DFT results

crystal  symmetry  system  theory  remark  result
unsupported (001) nanosheet comprising 6 cationic layers of orthorhombic Pca21-HfO2  -  bulk P ∥ c, 1×2 cell, 3 × [OH⁻(ads) on the +P face, H⁺(ads) on the −P face] per 52 Å² cell  HSE06 on r²SCAN+rVV10 geometries  not checked against measurements; includes the effect of the field from its faces' net charge  surface excess energy per unit area relative to the parent crystal and gaseous H2O at 0 K, averaged over both sides 0.804 J/m^2; energy measured from the monoclinic (P21/c) bulk and a reservoir of free H2O at 0 K 291.6 meV per cation
β-Si3N4(0001) with 6.0 OH and 6.0 NH per nm²  -  reaction N-H* + Hf(OtBu)4 → N-Hf(OtBu)3* + tBuOH (Hf(OtBu)4 = tetrakis(tert-butoxo)hafnium), 1.50 nm² cell, gas at 10 Pa  transition-state theory on HSE06-D3(BJ)//r²SCAN+rVV10  r2SCAN+rVV10 missed its lab check on sticking probabilities; a higher saddle may lie on the way; the slab has a lower form; with estimated vibrations  common logarithm of the forward reaction rate coefficient (per second, from the adsorbed state) at 250 °C -5.1
gaseous Se(NHMe)2  -  name: bis(methylamido)selenium  CCSD(T)//ωB97X-D3(BJ)  not checked against measurements; the ion is at best metastable  adiabatic EA (anion relaxes to weakly associated fragments) -0.23 eV; VDE (fragmented anion, loosely held together) 2.12 eV
amorphous phase of In-Ga-Zn-O with 1:1:4 cation stoichiometry  -  In atom (bonded to 6 O at 2.07 to 2.33 Å), defect-free quenched configuration #4  r2SCAN  such values missed their lab check, which had only other elements; a learned potential made the glass  ¹¹⁵In NMR quadrupolar coupling parameter C_Q 87 MHz; electric-field-gradient (EFG) asymmetry η 0.21
amorphous phase of In-Ga-Zn-O with 2:1:1 cation stoichiometry  -  Zn atom (bonded to 4 O; 3.13 Å from the defect) at an O vacancy holding two H (charge +2; as one H on metal and a hydroxyl; the missing O was bonded to 2 Ga and 1 Zn; nearest metals Ga at 1.8 Å, Ga at 1.9 Å, Zn at 2.1 Å, Ga at 2.5 Å and Ga at 3.7 Å)  HSE06 on r²SCAN geometries  such values missed their lab check; a learned potential made the glass  ⁶⁷Zn NMR quadrupolar coupling parameter C_Q -29.7 MHz
4H-SiC  -  complex of oxygen at an interstitial site and a fluorine-on-carbon substitution, 4H polytype, charge 0, spin 1/2, on the quasi-cubic site of C, about Cs symmetry, nucleus: Si with 1 F at 1.77 Å and 3 C at 1.84 to 1.85 Å, with the most spin, mean of 2 alike  DD-PBE0 on HSE06 geometries  probably depends on the cell's size  Voronoi spin population of the atom 0.139 electrons
Al2CuMg  Cmcm  -  TASK  not checked against measurements  ρ₀λ product along a (constant mean free path approximation) 11.8 ×10⁻¹⁶ Ω m²; ρ₀λ product along b (constant mean free path approximation) 16.0 ×10⁻¹⁶ Ω m²; ρ₀λ product along c (constant mean free path approximation) 10.2 ×10⁻¹⁶ Ω m²; ρλ averaged over directions at constant λ 12.2 ×10⁻¹⁶ Ω m²
reaction 1/2 [RuF5]2(g) + 5/4 CH3OH(g) → Ru(s) + 5/4 CO(g) + 5 HF(g)  -  -  r²SCAN+rVV10//rev-vdW-DF2  this method missed its lab check, putting depositions too far uphill  reaction energy without zero-point or thermal corrections -0.72 eV; ΔG_rxn (200 °C, each gas at 1 bar) -3.98 eV; ΔG_rxn (300 °C, each gas at 1 bar) -4.60 eV; ΔG_rxn (400 °C, each gas at 1 bar) -5.22 eV